| compound | symmetry | case | functional | effective mass of electrons [m0] |
|---|---|---|---|---|
| hafnium oxysulfide | I4/m, #87 | carriers: electrons | HSE06 with spin-orbit coupling where it matters, over all directions | 1.12 |
| alpha-germanium monoselenide | Pnma, #62 | carriers: electrons | HSE06 with spin-orbit coupling where it matters, over all directions | 0.11 |
| AsCdIn3Se4 | C2221, #20 | - | HSE06 with spin-orbit coupling where it matters, over all directions | 0.13 |
| As2Cl2Mg | R-3m, #166 | - | HSE06 with spin-orbit coupling where it matters, over all directions | 0.34 |
| O5Pd2Sr3 | Immm, #71 | - | HSE06 with spin-orbit coupling where it matters, over all directions | 0.49 |
| hafnium disulphide | P63/mmc, #194 | - | HSE06 with spin-orbit coupling where it matters, over all directions | 0.92 |
| AlNO2Si | Cc, #9 | - | r2SCAN, without spin-orbit coupling, over all directions | 0.46 |
| Li2S3Si | Cmc21, #36 | - | r2SCAN, without spin-orbit coupling, over all directions | 0.66 |
| ordered Hg0.75Cd1.25AsBr | Pmm2, #25 | - | r2SCAN+rVV10 | 0.18 |
| rutile germanium oxide | P42/mnm, #136 | - | r2SCAN, without spin-orbit coupling, over all directions | 0.28 |
| ScAlCO | P-3m1 | - | HSE06 with spin-orbit coupling where it matters, over all directions | 0.65 |
| PbS2 | P-3m1 | - | HSE06 with spin-orbit coupling where it matters | 0.33 |